InSbSeTe2 [C2/m], +2% uniaxial strain along [010] by MACE-MPA-0+D3(BJ) (machine-learned potential) (remark: without LO-TO splitting) -> ω_max(Γ) 167 cm-1
GaSF [R3m], at 6 GPa by HSE06+D3 -> volume 17 A^3/atom
CsLiSe [P-6m2], on the lattice of CsLiS by LDA -> calculated Eg 2.2 eV
CsInC2S6 [R-3] by LDA (remark: doubtful: it includes the strain energy of another functional's geometry) -> heat of formation -0.2 eV atom⁻¹
WTi5C6 (tungsten titanium carbide) [P-6m2] by SevenNet-l3i5 (machine-learned potential) -> heat of formation -0.3 eV atom⁻¹
Ba-Cd-Pt-In compound BaCdPt2In [F222] by PBEsol (remark: doubtful: it relaxed to a cell whose proportions differ from the given one's by over 8%) -> bulk modulus B 86 GPa
AgHSe [Aem2], +3% biaxial strain in the (100) plane by optB88-vdW (remark: without LO-TO splitting) -> ω_max(Γ) 2235 cm-1
KRb3Ag4Se4 (potassium rubidium silver selenide) [I4mm], +3.6% shear strain between [001] and [110] by PBEsol -> ΔE vs. the undeformed cell 1.138 meV per atom, τ 0.380 GPa
CsCuTe [P63/mmc] by BEEF-vdW -> average electron effective mass 0.10 mₑ
TaNb3AsSb3 [Pmm2] by PET-OMat-S (machine-learned potential) -> heat of formation -0.2 eV atom⁻¹
hexagonal close-packed aluminum by HSE06 -> N(E) within ~0.4 eV of EF 0.367 states/eV per atom
MgMn3SeTe3 [C2] by PBEsol -> maximum local spin moment 4.147 Bohr magnetons
Ta-W compound TaW3 [P2/m] by MACE-MPA-0 (machine-learned potential) -> heat of formation -0.1 eV atom⁻¹
Ag3NbS2Te2 [Cmm2] by PBEsol -> calculated Eg 1.1 eV
BeO2 [Pa-3], +1% biaxial strain in the (001) plane by rMS-RPBEl -> calculated lowest direct band-gap energy E_dir 4.584 eV
AgI3 (silver iodide) [R-3m] by HSE06 -> ρ_calc 4.973 g/cm^3, average nearest-neighbor distance 2.952 Å, lattice parameter a 4.600 Å, cell parameter along the c axis 26.70 Å, average distance from the I site to its first coordination shell 3.007 Å
Nb-Mo-Ru compound Nb3MoRu2 [Cmmm], +1.5% biaxial strain in the (001) plane by PBEsol (remark: without LO-TO splitting) -> ω_max(Γ) 240 cm-1
CrGa2Te4 (chromium gallium telluride) [P-3m1] by PBEsol -> magnetization M 0.5 μ_B/atom
MgZn2O3 (magnesium zinc oxide) [I-4m2], -2% biaxial strain in the (001) plane by r2SCAN -> lattice strain perpendicular to the (001) planes 3.013 %
indium niobate [F-43m] by r2SCAN -> ρ_calc 2.556 g/cm^3, average nearest-neighbor distance 1.866 Å, lattice parameter a 8.904 Å, mean bond length between the In site and its 4 nearest neighbours 2.020 Å
Zr2TaSe4Te2 [C2/m] by HSE06 -> calculated Eg 0.0 eV
TiV2MoN4 (titanium vanadium molybdenum nitride) [P3m1] by PET-OMat-S (machine-learned potential) -> heat of formation -1.1 eV atom⁻¹
HfTa3Si2 (hafnium tantalum silicide) [Fmm2] by PBEsol -> softest optical mode frequency at q = 0 (negative if unstable) 107.5 cm-1, e-ph coupling constant 0.415, electronic mean free path ℓ at 300 K 4.592 nm
Al5As3Se3 [Pmm2] by HSE12s+SOC (remark: doubtful) -> average electron effective mass 0.33 mₑ